Computed values

r²SCAN predicts that an O vacancy neighboring F substituting for O (V_{O}–F_{O}) in zircon-type HfSiO4 (charge +1) has an O Bader charge averaged over 2 atoms located 3.7 Å from the center of the defect of -1.48 e and an O Bader charge (one atom, 5.0 Å from the defect center) of -1.46 e.
r²SCAN gives Mg on Hf's site next to a vacancy of O in monoclinic HfO2 (P21/c) (charge 0, on the O site with 3 Hf at 2.04 to 2.14 Å) an O Bader charge (one atom, 3.3 Å from the defect center) of -1.36 e, a Hf Bader charge (one atom, 3.7 Å from the defect center) of 2.65 e, a Hf Bader charge (one atom, 4.3 Å from the defect center) of 2.65 e, an O Bader charge (one atom, 5.2 Å from the defect center) of -1.33 e and a Hf Bader charge (one atom, 5.3 Å from the defect center) of 2.65 e.
r2SCAN on r2SCAN+rVV10 geometries predicts that an O atom (in Cl3MoO; bonded to Mo, and to Ti of the surface) of reacted MoOCl4 (split into Cl3MoO (on O and Ti) and Cl (on Ti)) on bare anatase TiO2(101) (coverage 0.86 per nm²) (remark: other products may be lower) has a ground-state QTAIM charge of O of -0.81 e, a q_Bader(O) with the core hole (hole charge included) of -0.57 e and a number of electrons gained by the adsorbate on core-hole formation from Bader analysis, which overestimates the charge transfer of 0.30.
r2SCAN on r2SCAN+rVV10 geometries gives an O atom (bonded to C and Si of the surface) of reacted atomic O (turned into CH3O (with CH3 from the slab, on Si)) on a-SiO2 with CH3 bonded to surface Si at 4.1 groups/nm² (coverage 0.69 per nm²) (remark: one small patch, and a learned potential made the glass; other products may be lower) a ground-state QTAIM charge of O of -1.39 e, a q_Bader(O) with the core hole (hole charge included) of -0.77 e and a number of electrons gained by the adsorbate on core-hole formation from Bader analysis, which overestimates the charge transfer of 0.38.
r2SCAN on r2SCAN+rVV10 geometries gives a surface O atom (bonded to 3 Ru, and to Mo of the adsorbate; 0.2 Å above the adsorbate-free surface's top heavy atom) beside reacted Mo(C6H6)2 (split into C6H6Mo (on O and Ru) and C6H6 (with no bond to the surface)) on (2×2)-O/Ru(0001) (0.25 ML, hcp hollow) (coverage 0.99 per nm²) (remark: other products may be lower) a ground-state QTAIM charge of O of -0.99 e and a q_Bader(O) with the core hole (hole charge included) of -0.72 e.
r2SCAN on r2SCAN+rVV10 geometries predicts that a surface O atom (bonded to H and 2 Al, and to In of the adsorbate; donating an H bond to O; 1.3 Å below the adsorbate-free surface's top heavy atom) beside intact adsorbed InCl3 on amorphous Al2O3 surface at a coverage of 7.2 OH per nm² (coverage 0.90 per nm²) (remark: one small patch, and a learned potential made the glass; the surface is metastable, as it has a lower form; a bond of the surface opens) has a ground-state QTAIM charge of O of -1.50 e and a q_Bader(O) with the core hole (hole charge included) of -0.92 e.
r²SCAN predicts that Zn on the Ga site neighboring Al substituting for Ga (Zn_{Ga}–Al_{Ga}) in ZnGaInO4 (P2/m, #10) (Ga and Zn ordered in rows, charge -1, atom: O with 3 Zn at 1.94 to 1.98 Å and 1 Al at 1.95 Å, 2.0 Å from the defect) has an O Bader charge q (ground state) of -1.38 e and a Δq_Bader(O) relative to the pristine bulk of -0.08 e.
r²SCAN gives an interstitial H atom neighboring Mg substituting for Ga (H_{i}–Mg_{Ga}) in β-Ga2O3 (charge 0, on the Ga site with 6 O at 1.94 to 2.07 Å, atom: O with 1 H at 0.98 Å, 2 Ga at 1.91 to 2.09 Å and 1 Mg at 2.19 Å, 1.0 Å from the defect) an O Bader charge q (ground state) of -1.34 e and a Δq_Bader(O) relative to the pristine bulk of -0.04 e.
r²SCAN gives interstitial O in TaN (P-6m2) (most stable site, O next to 3 Ta and 6 N) a Bader charge on O of -1.15 e and a Bader atomic volume of oxygen of 7.2 Å^3.
r²SCAN gives Te substituting for O (Te_{O}) in bixbyite In2O3 (charge +2) an O Bader charge (one atom, 2.0 Å from the defect center) of -1.19 e, an In Bader charge (one atom, 2.6 Å from the defect center) of 1.69 e, an In Bader charge averaged over 2 atoms located 2.8 Å from the center of the defect of 1.81 e, an O Bader charge (one atom, 3.1 Å from the defect center) of -1.28 e, an O Bader charge averaged over 2 atoms located 3.2 Å from the center of the defect of -1.28 e and a Bader charge of one In atom 3.3 Å from the defect center (lower value of the 2 types at that distance) of 1.85 e.
r2SCAN on r2SCAN+rVV10 geometries gives an O atom (in C2H5O3Zn; bonded to O and C) of the adsorbed product of the step O-ZnEt* + O3 → O-Zn(CH2CH2-OOOH)* (earlier: ZnEt2 binds at O-H and loses Et as C2H6) on hydroxylated wurtzite ZnO(0001) with a bridging OH density of 5.6 × 10¹⁴ cm⁻² (coverage 0.92 per nm²) (remark: the slab has an unscreened polarization field; the product may have lower forms; less sure, as electrons probably drifted into a level that the hole pulls down) a q_Bader(O) with the core hole (hole charge included) of -0.33 e and a number of electrons gained by the adsorbate on core-hole formation from Bader analysis, which overestimates the charge transfer of 0.32.
r²SCAN predicts that N substituting for O (N_{O}) in bixbyite Y2O3 (charge -1, atom: O with 4 Y at 2.22 to 2.36 Å, 3.0 Å from the defect) has an O Bader charge q (ground state) of -1.47 e and a Δq_Bader(O) relative to the pristine bulk of 0.00 e.
r2SCAN on r2SCAN+rVV10 geometries gives an O atom (in CO; bonded to C) of reacted Mo(CO)6 (split into C5MoO5 (on Ni and Si) and CO (on Ni)) on NiSi(010) (clean surface, Pnma indexing, b = shortest axis) (coverage 0.89 per nm²) (remark: the thin slab distorts; the surface is metastable, as it has a lower form; other products may be lower) a ground-state QTAIM charge of O of -1.13 e, a q_Bader(O) with the core hole (hole charge included) of -0.70 e and a number of electrons gained by the adsorbate on core-hole formation from Bader analysis, which overestimates the charge transfer of 0.97.
r²SCAN predicts that an added O atom (bonded to 4 Ti at 1.90 to 1.91 Å; 3.2 Å into the electrode from the electrode's outer plane) at interstitial O (3.2 Å into the electrode from the electrode's outer plane) in a stack of sandwich of non-crystalline Al2O3 between TiN(001) slabs (oxygen content raised by 5.2 atoms per nm²) (remark: one small model of the interface; the stack has a lower, rebuilt form) has a ground-state QTAIM charge of O of -1.15 e.
r²SCAN gives Al substituting for La (Al_{La}) in hexagonal La2O3 (charge 0, atom: O with 1 Al at 1.79 Å and 3 La at 2.54 to 2.65 Å, 1.8 Å from the defect) an O Bader charge q (ground state) of -1.53 e and a Δq_Bader(O) relative to the pristine bulk of -0.17 e.
r2SCAN on r2SCAN+rVV10 geometries gives a surface O atom (bonded to H and Zr, and to Hf of the adsorbate; 0.9 Å above the adsorbate-free surface's top heavy atom) beside intact adsorbed HfCl4 on hydroxylated monoclinic ZrO2(-111) surface (4.5 bridging OH/nm²) (coverage 0.75 per nm²) (remark: a bond of the surface opens) a ground-state QTAIM charge of O of -1.29 e and a q_Bader(O) with the core hole (hole charge included) of -0.86 e.